Calculated properties

Compound; System; Functional; Remark; Arrhenius activation energy of molecular desorption (250 °C) [eV]; Log10 of the prefactor of molecular desorption in s⁻¹ (250 °C); Log10 of the rate constant of molecular desorption in s⁻¹ (150 °C); Log10 of the rate constant of molecular desorption in s⁻¹ (250 °C); Log10 of the rate constant of molecular desorption in s⁻¹ (350 °C)
amorphous SiO2 with 4.1 OH per nm²; "HfCl4 adsorbed on a full inhibitor layer of 1,2,4-triazole (bound by triazole + OH* → C2H2N3* + H2O; 3.4 per nm²), less one molecule per cell,, 1.45 nm² cell"; transition-state theory on r2SCAN+rVV10; "not checked against measurements; one patch of a glass that a learned potential made; the slab has a lower form; with estimated vibrations"; 1.67; 18.6; -1.2; 2.6; 5.1